First-principles data

| Compound | System | Method | Remark | Result |
|---|---|---|---|---|
| SiO2 (amorphous, surface OH: 4.1 nm⁻²) | band of the Si-O stretch of OH bonded to Si (mixed with the motion of the slab's own bonds; Si-O stretch of O bonded to Hf and Si; one mode per cell) at the reacting site before the step O-H* + (O)2HfCl2* → (O)3HfCl* + HCl (earlier: HfCl4 binds at O-H and loses Cl as HCl, then the grafted group loses Cl as HCl to another O-H), in-plane cell area of 1.5 nm² | PBEsol | one small patch, and a learned potential made the glass | bond length averaged over the stretching bonds 1.609 Å |
| InGaZnO4 in the amorphous state | Zn atom (bonded to 3 O and 1 H; to 4 O without the defect; 1.79 Å from the defect) at interstitial H (charge -1; as H on metal; nearest metals Ga at 1.7 Å, Zn at 1.8 Å, Ga at 2.9 Å, Zn at 2.9 Å and Ga at 3.2 Å) | HSE06 on r2SCAN geometries | such values missed their lab check; a learned potential made the glass; usually not the lowest form at this charge | ⁶⁷Zn C_Q 24.6 MHz |